First-principles data

Compound  Space group  Case  Theory  Result
A15 Nb<sub>3</sub>Ga  Pm-3n, cubic  fixed Nb<sub>3</sub>Sn cell  r2SCAN  average nearest-neighbor distance ⟨d<sub>NN</sub>⟩ 2.729 Å; average distance from the Ga site to its 12 nearest neighbors 2.964 Å
GeSiC<sub>2</sub>  P-6m2, hexagonal  -3% [1-100] uniaxial strain, lateral dimensions fixed  PBE+D3(BJ)  average nearest-neighbor distance ⟨d<sub>NN</sub>⟩ 1.791 Å; shortest Ge–neighbor distance in the first coordination shell 1.792 Å; maximum first-shell Ge–neighbour separation r<sub>max</sub> 1.801 Å
LiPd<sub>2</sub>Ge  Fm-3m, cubic  fixed LiPd<sub>2</sub>Sn cell  PBEsol  average nearest-neighbor distance ⟨d<sub>NN</sub>⟩ 2.707 Å; average distance from the Ge site to its 8 nearest neighbors 2.707 Å
zirconium monosulfide  P4/nmm, tetragonal  applied [100]–[001] shear of +2.25%  PBEsol  average nearest-neighbor distance ⟨d<sub>NN</sub>⟩ 2.585 Å; shortest Zr–neighbor distance in the first coordination shell 2.585 Å; maximum first-shell Zr–neighbour separation r<sub>max</sub> 2.767 Å